Calculated properties

According to LDA, Pt2AuAg3 in P4/mmm (pressurized to 3 GPa) has an electronic DOS in a window of about ±0.2 eV centered on the Fermi energy of 0.455 states/eV per atom.
According to MACE-MPA-0 (machine-learned potential), Mo6RuCu in Pm-3 has a volume per atom of 15.1 A^3/atom.
According to TASK, LiIn3As2Te2 in P-4m2 has a m_h* (harmonic average over directions) of 0.295 m_e.
At the GAM level, InGa3AsBi3 in Amm2 ((001)-plane biaxial strain: +1%) (remark: without LO-TO splitting) shows a highest phonon wavenumber at q = 0 (without LO–TO splitting) of 179 cm^-1.
At the LDA level, Sc2Mn3RuSi4 in C222 (remark: doubtful: it includes the strain energy of another functional's geometry) shows a ScMn2Si2–ScRu2Si2 mixing energy (I4/mmm endmembers as reference) of 42.04 meV atom⁻¹.
According to r²SCAN+rVV10, Hf4N in Cmmm has a volume per atom of 18.4 A^3/atom.
At the rVV10 level, Mg2Al2S3Te2 in P-3m1 ((0001)-plane biaxial strain: -0.8%) shows a wavenumber of the lowest-lying optical phonon at the Brillouin zone centre (negative if imaginary) of 31.41 cm^-1.
According to rVV10, ScGe2BiSe5 in P3m1 has a bulk modulus B of 33 GPa.